Computed values

KAuTe2(100) surface [#127] (4.0 Å slab) was studied in PBEsol, where its surface energy σ equals 0.16 J m-2. The (010) surface of SrYCuS3 [P21/m] (7.7 Å film) was studied in HSE06, where its surface energy σ equals 0.79 J m-2. Pb4CdS3Se2(11-20) surface [#160] (6.2 Å slab) was studied in r2SCAN (remark: doubtful: the cell's symmetry or starting geometry may have kept it from a lower structure), where its surface energy σ equals 0.47 J m-2. La4In2O(100) surface [#139] (12.2 Å slab) was studied in r2SCAN, where its surface energy σ equals 0.90 J m-2. Within LDA, the (11-20) surface of RbMnVCl6 [P312] (6.3 Å film) (remark: doubtful: it includes the strain energy of another functional's geometry) is found to have a surface energy σ of 0.32 J m-2. Within r2SCAN, ordered Hf0.5Zr0.5Zn2(100) surface [#71] (6.4 Å slab) is found to have a surface energy σ of 1.84 J m-2. Gd2B3C2(010) surface [#65] (13.6 Å slab) was studied in MACE-MPA-0 (machine-learned potential), where its surface energy σ equals 2.87 J m-2. The (101) surface of Zr4CoPd [P4/mcc] (8.2 Å film) was studied in r2SCAN, where its surface energy σ equals 1.82 J m-2.